Calculated properties

r²SCAN+rVV10 predicts that LiAlTe2 (I-42d) (at 300 K) has a lattice thermal conductivity within one 100 nm grain (a) of 3.1 W/(m K), a lattice thermal conductivity within one 100 nm grain (b) of 3.1 W/(m K) and a lattice thermal conductivity within one 100 nm grain (c) of 3.9 W/(m K).

r²SCAN+rVV10 predicts that SnI2O6F2 (P2_1, monoclinic) (T/K = 300) has a lattice thermal conductivity within one 100 nm grain (a) of 3.1 W/(m K), a lattice thermal conductivity within one 100 nm grain (b) of 0.83 W/(m K) and a lattice thermal conductivity within one 100 nm grain (c) of 2.7 W/(m K).

DFT-r2SCAN predicts that BiMgO3 (R3, rhombohedral) (T/K = 300) has a lattice thermal conductivity within one 100 nm grain (a) of 2.3 W/(m K), a lattice thermal conductivity within one 100 nm grain (b) of 2.3 W/(m K) and a lattice thermal conductivity within one 100 nm grain (c) of 2.1 W/(m K).

DFT-r2SCAN predicts that AgSnO(PO4) (C2/c, monoclinic) (T/K = 600) has a lattice thermal conductivity within one 100 nm grain (a) of 1.1 W/(m K), a lattice thermal conductivity within one 100 nm grain (b) of 1.4 W/(m K) and a lattice thermal conductivity within one 100 nm grain (c) of 1.3 W/(m K).

r²SCAN+rVV10 predicts that o'-P2O5 (Pnma) (at 300 K) has a lattice thermal conductivity within one 100 nm grain (a) of 2.8 W/(m K), a lattice thermal conductivity within one 100 nm grain (b) of 11 W/(m K) and a lattice thermal conductivity within one 100 nm grain (c) of 4.2 W/(m K).

DFT-r2SCAN predicts that SrY2Si3O10 (P-1) (at 300 K) has a lattice thermal conductivity within one 100 nm grain (a) of 2.7 W/(m K), a lattice thermal conductivity within one 100 nm grain (b) of 2.3 W/(m K) and a lattice thermal conductivity within one 100 nm grain (c) of 2.3 W/(m K).

r²SCAN+rVV10 gives TeSe2 (C2, monoclinic) (T/K = 300) a lattice thermal conductivity within one 100 nm grain (a) of 0.83 W/(m K), a lattice thermal conductivity within one 100 nm grain (b) of 1.3 W/(m K) and a lattice thermal conductivity within one 100 nm grain (c) of 2.7 W/(m K).

DFT-r2SCAN predicts that BaSr4Au2O8 (I4/mmm) (at 600 K) has a lattice thermal conductivity within one 100 nm grain (a) of 1.7 W/(m K), a lattice thermal conductivity within one 100 nm grain (b) of 1.7 W/(m K) and a lattice thermal conductivity within one 100 nm grain (c) of 2.1 W/(m K).

DFT-r2SCAN predicts that Sr3MgSi2O8 (C2/c) (at 600 K) has a lattice thermal conductivity within one 100 nm grain (a) of 1.4 W/(m K), a lattice thermal conductivity within one 100 nm grain (b) of 1.2 W/(m K) and a lattice thermal conductivity within one 100 nm grain (c) of 1.3 W/(m K).

DFT-r2SCAN gives SrSiN2 (P2_1/c, monoclinic) (T/K = 600) a lattice thermal conductivity within one 100 nm grain (a) of 1.8 W/(m K), a lattice thermal conductivity within one 100 nm grain (b) of 2.6 W/(m K) and a lattice thermal conductivity within one 100 nm grain (c) of 3.1 W/(m K).

r²SCAN+rVV10 gives La3AgSnSe7 (P6_3, hexagonal) (T/K = 300) a lattice thermal conductivity within one 100 nm grain (a) of 0.76 W/(m K), a lattice thermal conductivity within one 100 nm grain (b) of 0.76 W/(m K) and a lattice thermal conductivity within one 100 nm grain (c) of 1.1 W/(m K).

DFT-r2SCAN predicts that PdAs2O6 (P-31m, trigonal) (T/K = 600) has a lattice thermal conductivity within one 100 nm grain (a) of 8.1 W/(m K), a lattice thermal conductivity within one 100 nm grain (b) of 8.1 W/(m K) and a lattice thermal conductivity within one 100 nm grain (c) of 4.1 W/(m K).

DFT-r2SCAN gives BaPdMoO6 (P312) (at 300 K) a lattice thermal conductivity within one 100 nm grain (a) of 3.3 W/(m K), a lattice thermal conductivity within one 100 nm grain (b) of 3.3 W/(m K) and a lattice thermal conductivity within one 100 nm grain (c) of 1.7 W/(m K).

DFT-r2SCAN predicts that Gd2W2O9 (P-1) (at 600 K) has a lattice thermal conductivity within one 100 nm grain (a) of 1.5 W/(m K), a lattice thermal conductivity within one 100 nm grain (b) of 1.5 W/(m K) and a lattice thermal conductivity within one 100 nm grain (c) of 1.4 W/(m K).

DFT-r2SCAN gives YAcO2Se (P4mm, tetragonal) (T/K = 600) a lattice thermal conductivity within one 100 nm grain (a) of 5.3 W/(m K), a lattice thermal conductivity within one 100 nm grain (b) of 5.3 W/(m K) and a lattice thermal conductivity within one 100 nm grain (c) of 1.9 W/(m K).

r²SCAN+rVV10 gives ZrSiTe4 (Cmc2_1, orthorhombic) (T/K = 600) a lattice thermal conductivity within one 100 nm grain (a) of 3.2 W/(m K), a lattice thermal conductivity within one 100 nm grain (b) of 0.35 W/(m K) and a lattice thermal conductivity within one 100 nm grain (c) of 1.0 W/(m K).

DFT-r2SCAN predicts that montebrasite (LiAl(PO4)(OH)) (T/K = 600) has a lattice thermal conductivity within one 100 nm grain (a) of 4.1 W/(m K), a lattice thermal conductivity within one 100 nm grain (b) of 4.7 W/(m K) and a lattice thermal conductivity within one 100 nm grain (c) of 3.7 W/(m K).

DFT-r2SCAN predicts that Sr3CoN3 (P6_3/m, hexagonal) (T/K = 600) has a lattice thermal conductivity within one 100 nm grain (a) of 1.6 W/(m K), a lattice thermal conductivity within one 100 nm grain (b) of 1.6 W/(m K) and a lattice thermal conductivity within one 100 nm grain (c) of 2.6 W/(m K).

DFT-r2SCAN predicts that Ag2In2SiS6 (Cc, monoclinic) (T/K = 300) has a lattice thermal conductivity within one 100 nm grain (a) of 0.46 W/(m K), a lattice thermal conductivity within one 100 nm grain (b) of 0.38 W/(m K) and a lattice thermal conductivity within one 100 nm grain (c) of 0.48 W/(m K).

DFT-r2SCAN gives 6H-perovskite Ba3ZnSb2O9 (T/K = 300) a lattice thermal conductivity within one 100 nm grain (a) of 1.8 W/(m K), a lattice thermal conductivity within one 100 nm grain (b) of 1.8 W/(m K) and a lattice thermal conductivity within one 100 nm grain (c) of 1.9 W/(m K).

DFT-r2SCAN gives MgInGaS4 (I-4) (at 600 K) a lattice thermal conductivity within one 100 nm grain (a) of 2.3 W/(m K), a lattice thermal conductivity within one 100 nm grain (b) of 2.3 W/(m K) and a lattice thermal conductivity within one 100 nm grain (c) of 2.6 W/(m K).

DFT-r2SCAN gives In4GeS3 (I4/mmm, tetragonal) (T/K = 300) (remark: metallic, and in good metals electrons carry most of the heat; the lattice part leaves out scattering by electrons, so may be too high) a lattice thermal conductivity within one 100 nm grain (a) of 1.5 W/(m K), a lattice thermal conductivity within one 100 nm grain (b) of 1.5 W/(m K) and a lattice thermal conductivity within one 100 nm grain (c) of 1.1 W/(m K).

DFT-r2SCAN gives LiTaTeO6 (R3, rhombohedral) (T/K = 600) a lattice thermal conductivity within one 100 nm grain (a) of 4.6 W/(m K), a lattice thermal conductivity within one 100 nm grain (b) of 4.6 W/(m K) and a lattice thermal conductivity within one 100 nm grain (c) of 5.8 W/(m K).

DFT-r2SCAN predicts that monoclinic CaGa2O4 (T/K = 600) has a lattice thermal conductivity within one 100 nm grain (a) of 1.3 W/(m K), a lattice thermal conductivity within one 100 nm grain (b) of 1.4 W/(m K) and a lattice thermal conductivity within one 100 nm grain (c) of 1.5 W/(m K).